1. In4GaAlAs6 in P1, neutral In vacancy (site 1 of 4), 36-atom cell, from the pure elements: LDA formation energy 3.2 eV
2. Ti₆Ir₇Al₁₆ in #225: PBE (remark: doubtful) density of states within about 0.4 eV of the Fermi level 0.468 states/eV per atom
3. In2PSb in P3m1, neutral Sb-on-In antisite (next to 1 P and 3 Sb), 36-atom cell: r2SCAN mean outward shift of the defect site's first shell of neighbours 0.125 Å, largest shift of a host atom 0.335 Å
4. SnBiSbTe₄ in #166, atomically thin sheet, N = 2 layers: LAK electron affinity 4.0 eV
5. spinel LiTi₂O₄: LDA density of states within about 0.4 eV of the Fermi level 0.326 states/eV per atom
6. NbSiC2 in P3m1, N substituting for C (site 1 of 6), 16.7% N: PBE density of states within about 0.4 eV of the Fermi level 0.404 states/eV per atom
7. 4H-copper(10-10) slab in #194, 4.5 Å thick: rSCAN (remark: doubtful: it includes the strain energy of another functional's geometry) surface energy 1.6 J/m²; vs experimental value: Cu (Fm-3m): mean surface energy = 1.725 J/m²
8. CuAgBr₂ in #115: PBEsol density 5.493 g/cm³, mean distance to the nearest neighbour 2.482 Å, mean distance from Ag to its 4 nearest neighbours 2.657 Å, mean distance from Cu to its 4 nearest neighbours 2.424 Å
9. α-quartz-type beryllium difluoride(0001) slab, 7.0 Å thick: r2SCAN ionization energy 10.2 eV
10. In₃P₂As in #164, neutral P self-interstitial, 24-atom supercell, elemental reference states: LDA (remark: doubtful: it includes the strain energy of another functional's geometry) formation energy 1.0 eV
11. half-Heusler ScPtSb in F-43m, neutral Sc vacancy, 24-atom cell, from the pure elements: MS2 (remark: doubtful: it includes the strain energy of another functional's geometry) formation energy 4.2 eV
12. ilmenite-type zinc tin trioxide in #148, Ga on the Zn site, 1 in every 8 substituted: PBEsol lattice constant a 5.329 Å, lattice constant c 14.03 Å, mean distance from the doped site to its 6 nearest neighbours 2.060 Å, change in volume per atom 0.453 %
13. ordered Mg₀.₅Zn₀.₅O in #156, neutral missing Zn atom (site 3 of 3), 48-atom supercell, elemental reference states: AM05 (remark: doubtful: it includes the strain energy of another functional's geometry) formation energy 4.7 eV
14. TiVO₄ in #119: PBEsol magnetic moment 0.2 μB per atom
15. ordered HgS₀.₅Se₀.₅(11-20) slab in #156, 8.5 Å thick: PBEsol mean distance to the nearest neighbour 2.525 Å, distance between the film's outermost nuclei 7.001 Å, shortest distance between two atoms 2.475 Å
16. AlOCl (aluminum chloride oxide) in #59, atomically thin sheet, thickness 1 layer: optB86b-vdW electron affinity 2.0 eV